{"compound": "Sr8Ag", "space_group": "I4/mmm", "system": "(001)-oriented surface, 4.4-Å-thick slab", "method": "WC", "remark": "doubtful", "density of states within about 0.2 eV of the Fermi level [states/eV per atom]": 0.747}
{"compound": "Sc6Zn5Si", "space_group": "Cmmm", "system": "(010)-oriented surface, 7.0-Å-thick slab", "method": "HISS", "density of states within about 0.2 eV of the Fermi level [states/eV per atom]": 0.615}
{"compound": "TiIn3", "space_group": "I4/mmm", "system": "(100)-oriented surface, 6.2-Å-thick slab", "method": "DFT (PBEsol)", "remark": "doubtful", "density of states within about 0.2 eV of the Fermi level [states/eV per atom]": 1.068}
{"compound": "La2ScTe2S2", "space_group": "I4/mmm", "system": "(100) surface, 11.9 Å film", "method": "r2SCAN+D3(BJ)-ATM", "remark": "doubtful", "density of states within about 0.2 eV of the Fermi level [states/eV per atom]": 0.463}
{"compound": "VRhAs", "space_group": "Pnma", "system": "(100) surface, 12.1 Å film", "method": "DFT (PBEsol)", "remark": "doubtful", "density of states within about 0.2 eV of the Fermi level [states/eV per atom]": 0.681, "spin polarisation near the Fermi level [%]": 19.63, "largest spin moment on one atom [μB]": 0.934}
{"compound": "MgEr2", "space_group": "I4/mmm", "system": "(001)-oriented surface, 6.6-Å-thick slab", "method": "PBEsol+U", "density of states within about 0.2 eV of the Fermi level [states/eV per atom]": 4.345, "spin polarisation near the Fermi level [%]": -71.27, "largest spin moment on one atom [μB]": 2.844}
{"compound": "Al2B3As3Sb2", "space_group": "Imm2", "system": "(010) surface, 5.6 Å film", "method": "DFT (PBEsol)", "remark": "doubtful: the cells may differ in a second way, such as a distortion that only some of them made, so their differences needn't come from the stated change", "density of states within about 0.2 eV of the Fermi level [states/eV per atom]": 0.296}
{"compound": "MgAu5Cu4", "space_group": "P4/mmm", "system": "(101) surface, 12.4 Å film", "method": "DFT (PBEsol)", "density of states within about 0.2 eV of the Fermi level [states/eV per atom]": 0.331}